## tin lead cadmium sulfide SnPb2CdS4 (#123)
DFT (r2SCAN) results
remark: doubtful: the cell and its end members may not have kept one structure
enthalpy of mixing ΔH_mix from the Pm-3m end members Sn3CdS4 and Pb3CdS4: 3.448 meV atom⁻¹

## tin lead cadmium sulfide Sn2PbCdS4 (#123)
LAK results
remark: doubtful: it includes the strain energy of another functional's geometry
enthalpy of mixing ΔH_mix from the Pm-3m end members Sn3CdS4 and Pb3CdS4: 2.323 meV atom⁻¹